First-principles data

hexagonal GaN, complex of a cadmium-on-gallium substitution and beryllium at an interstitial site, charge +1, C1 but nearly Cs symmetry, local vibrational mode: the 3rd highest of 7, in a phonon gap
functional: r2SCAN
kinetic energy distribution (KED) fraction for the Be atom in the defect: 0.18
modal KE fraction (N neighbour, 1.68 Å from defect Be): 0.18
modal KE fraction (N neighbour, 1.60 Å from defect Be): 0.17
modal KE fraction (N neighbour, 1.67 Å from defect Be): 0.15
mode KE fraction on one nearby N: 0.08
kinetic energy distribution (KED) fraction for one gallium atom 2.21 Å from the defect's beryllium: 0.02

zinc-blende InP [F-43m], Si on In's site next to a vacancy of P, charge 0, Cs symmetry, local vibrational mode: the 4th highest of 6, in a phonon gap
functional: r2SCAN
kinetic energy distribution (KED) fraction for the Si atom in the defect: 0.56
squared amplitude of the normalised mass-weighted eigenvector on a P atom 2.36 Å from the defect Si, larger of 2 such values: 0.09
lesser of the fractional contributions to the mode kinetic energy from the 2 P neighbours 2.36 Å away from the Si of the defect: 0.08
fraction of the mode's kinetic energy on a nearby In atom (largest contribution among 3 such atoms): 0.06
fractional contribution of a nearby indium atom to the kinetic energy of the mode (2nd highest of 3 such contributions): 0.06
kinetic energy distribution (KED) fraction for one phosphorus atom 2.38 Å from the defect's silicon: 0.04

zinc-blende Si$_{0.5}$Ge$_{0.5}$, complex of a tin-on-germanium substitution and fluorine at an interstitial site, an ordered alloy, charge +1, C1 but nearly Cs symmetry, local vibrational mode: the 5th highest of 5 found about its light atoms, in a phonon gap
functional: r2SCAN
remark: the defect has a further local mode, which wasn't calculated
kinetic energy distribution (KED) fraction for one silicon atom 1.68 Å from the defect's fluorine: 0.21
squared amplitude of the normalized mass-weighted eigenvector on a nearby Si atom (larger value of 2 such atoms): 0.19
kinetic energy distribution (KED) fraction for the F atom in the defect: 0.16
fraction of the mode's kinetic energy on a nearby Si atom (smaller contribution of 2 such atoms): 0.14
kinetic energy distribution (KED) fraction for one tin atom 2.14 Å from the defect's fluorine: 0.06

α-quartz GeO$_{2}$ [#152], phosphorus-on-germanium substitution, charge +1, C2 symmetry, local vibrational mode: the 5th highest of 9, in a phonon gap
functional: r2SCAN
kinetic energy distribution (KED) fraction for the P atom in the defect: 0.27
highest single-atom kinetic energy fraction of the mode among 4 O neighbors at 1.54 Å from the defect P atom: 0.20
kinetic energy distribution (KED) fraction for the 2nd most contributing of 4 O atoms located 1.54 Å from the defect P: 0.19
fractional contribution to the mode's kinetic energy from the 3rd largest contributor of 4 oxygen atoms 1.54 Å from the defect's phosphorus: 0.13
fraction of the mode's kinetic energy on one O atom 1.54 Å from the defect P (4th largest among 4 such O atoms): 0.09
mode KE fraction on one nearby Ge: 0.02

diamond-cubic Ge [Fd-3m], S on Ge's site next to interstitial O, at the measured lattice, charge +2, Cs symmetry, local vibrational mode: the highest of 3, an asymmetric Ge-O-Ge stretch
functional: r2SCAN
kinetic energy distribution (KED) fraction for the O atom in the defect: 0.91
kinetic energy distribution (KED) fraction for one germanium atom 1.75 Å from the defect's oxygen: 0.06
kinetic energy distribution (KED) fraction for one germanium atom 1.80 Å from the defect's oxygen: 0.03
displacement angle θ relative to ⟨111⟩ (defect O): 5 deg

2H-MoS2 [P63/mmc], Se on S's site next to interstitial H, 2H polytype, at the measured lattice, charge -1, Cs symmetry, local vibrational mode: the 3rd highest of 3, a bend or wag of H across its bond to S
functional: r2SCAN
kinetic energy distribution (KED) fraction for the H atom in the defect: 0.97
modal KE fraction (S neighbour, 1.44 Å from defect H): 0.02
tilt of the defect H atom's oscillation direction away from the c-axis: 87 deg

wurtzite AlN [#186], complex of a nitrogen self-interstitial and a nitrogen self-interstitial, charge 0, C1 symmetry, local vibrational mode: the 2nd highest of 3, mainly a stretch of N-N
functional: r2SCAN
fractional contribution to the mode's kinetic energy from the defect's other nitrogen atom: 0.60
fraction of the mode's kinetic energy on one N atom 1.39 Å from the defect N atom: 0.34
modal KE fraction (Al neighbour, 1.81 Å from defect N): 0.03
angle between the c axis and the displacement of the other of the two N atoms in the defect: 76 deg

4H-SiC [P63mc], Mg on Si's site next to O on C's site, 4H polytype, charge -1, Cs symmetry, local vibrational mode: the only one, in a phonon gap
functional: r2SCAN
kinetic energy distribution (KED) fraction for the O atom in the defect: 0.62
squared amplitude of the normalised mass-weighted eigenvector on a Si atom 1.75 Å from the defect O, larger of 2 such values: 0.13
lesser of the fractional contributions to the mode kinetic energy from the 2 Si neighbours 1.75 Å away from the O of the defect: 0.11
tilt of the defect O atom's oscillation direction away from the c-axis: 90 deg

HfSiO4 [I41/amd], P on Si's site next to Y on Hf's site, charge 0, C2v symmetry, local vibrational mode: the only one
functional: r2SCAN
remark: may lie within the host's longitudinal optical band
kinetic energy distribution (KED) fraction for the P atom in the defect: 0.26
fraction of the mode's kinetic energy on an O atom 1.53 Å from the defect's P (larger fraction of 2 such atoms): 0.12
fractional contribution to the mode's kinetic energy from the smaller contributor of 2 oxygen atoms 1.53 Å from the defect's phosphorus: 0.12
fraction of the mode's kinetic energy on an O atom 1.55 Å from the defect's P (larger fraction of 2 such atoms): 0.07
fractional contribution to the mode's kinetic energy from the smaller contributor of 2 oxygen atoms 1.55 Å from the defect's phosphorus: 0.07
tilt of the defect P atom's oscillation direction away from the c-axis: 0 deg